First-principles data

r2SCAN ΔSCF on r2SCAN+rVV10 geometries gives a surface Ru atom (bonded to 9 Ru, and to Si of the adsorbate; level with the adsorbate-free surface's top heavy atom) beside reacted SiMe3(OEt) (split into C4H11OSi (on Ru) and CH3 (on Ru)) on bare Ru(0001) slab (surface coverage 0.99 nm⁻²) (remark: its lab check passed, but had no case like this; other products may be lower) a binding energy of the Ru 3d5/2 photoemission line (zero at the Fermi level, calibrated using one measured line) of 279.58 eV, a Ru 3d5/2 chemical shift referenced to the substrate's own Ru 3d5/2 line of -0.41 eV, an initial-state component of the Ru 3d5/2 binding energy shift with respect to the substrate line of -0.43 eV and a screening component of the substrate-referenced ruthenium 3d5/2 binding-energy shift of 0.02 eV. PBEsol ΔSCF on r2SCAN+rVV10 geometries gives a surface Ru atom (bonded to 6 Al and 4 Ru, and to O of the adsorbate; 0.1 Å above the adsorbate-free surface's top heavy atom) beside intact adsorbed H2O2 on RuAl(110) (clean surface) (surface coverage 1.00 nm⁻²) (remark: its lab check passed, but had no case like this; its calibration, in a metal, may not carry over; at best metastable, as a reacted form is lower) a binding energy of the Ru 3d5/2 photoemission line (zero at the Fermi level, calibrated using one measured line) of 278.86 eV.